{"formula": "tetragonal AgRh2Y2", "sg": "P4/mbm", "xc": "DFT (r2SCAN)", "remark": "metallic, and in good metals electrons carry most of the heat", "K/G": 3.44, "v_l [km/s]": 4.28, "sound velocity v_T (shear mode) [km/s]": 1.96, "mean sound velocity v_m [km/s]": 2.21, "Θ_D [K]": 241, "minimum lattice thermal conductivity [W/(m K)]": 0.61}
{"formula": "tetragonal InZrSb", "sg": "P4/nmm", "xc": "r2SCAN+rVV10", "bulk resistivity times mean free path along the axis where the product is largest [×10⁻¹⁶ Ω m²]": 28.1}
{"formula": "monoclinic CuTl2AsO4", "sg": "P21/c", "xc": "DFT (r2SCAN)", "effective mass m_n* for electrons 7° away from the a axis [m_0]": 0.47, "electron m* (∥ b) [m_0]": 0.83, "electron effective mass m_e* at 7° from the (001) normal [m_0]": 1.8}
{"formula": "tetragonal Pu3Mn2N6", "sg": "I4/mmm", "xc": "DFT (r2SCAN)", "DOS(E_F) (with SOC) [per eV per atom]": 0.67}